First-principles data

crystal & space group & case & theory & result & expt. \\
\hline
Ba$_6$Ni$_5$O$_{15}$ & R32 & temperature: 300 & r2SCAN+U & four-phonon contribution to the total scattering rate of heat-carrying phonons at 300 K (BTE, r2SCAN+U) 8.3 %; phonon mean free path at 50% cumulative lattice thermal conductivity at 300 K (BTE, r2SCAN+U) 28.6 nm & - \\
(110) ZnO surface & F$\bar{4}$3m & - & r²SCAN & valence band maximum below the vacuum level 6.1 eV & ZnO (P63mc): ionisation energy = 7.92 eV \\
(001) SrZn$_2$Sb$_2$ surface & I4/mmm & - & r2SCAN+rVV10 & vacuum work function 2.2 eV & - \\
chalcopyrite CdSiSb$_2$ & - & - & Meep, on r2SCAN+rVV10 with the gap of HSE06 & extinction ratio of the wire grid at 365 nm 47.5 dB; transmission of the wire grid at 365 nm 60 % & - \\